First-principles data

CsRb4CuSb2 (space group R-3m); revM06 (remark: doubtful: it includes the strain energy of another functional's geometry); energy of mixing from Cs5CuSb2 and Rb5CuSb2 in the R-3m structure: -11.21 meV/atom